Simulation summary

When Ti3VN4 (space group Pm-3m) is calculated with DFT-PBEsol, the E$_{f}$ is -1.8 eV/atom.
When the point defect In$_{\mathrm{Rh}}$ in SrRhPF (space group P4/nmm, No. 129) (substitution level 1/8) is calculated with MACE-MPA-0 (machine-learned potential), the substitution energy E$_{sub}$ is 2.0 eV.
We ran DFT-r2SCAN on the point defect F$_{\mathrm{O}}$ (site 1 of 4) in potassium plumbite (space group P$\bar{1}$, No. 2) (substitution level 1/16) and found that its total spin magnetic moment of the cell is 1 μB.
When YbFe$_{4}$Ge$_{2}$ (001) (space group P4$_{2}$/mnm, No. 136) (9.4 Å thick) is calculated with DFT-PBEsol, the electron spin polarization in an energy window around E$_{F}$ is -42.15 % and the maximum local spin moment is 2.224 μB.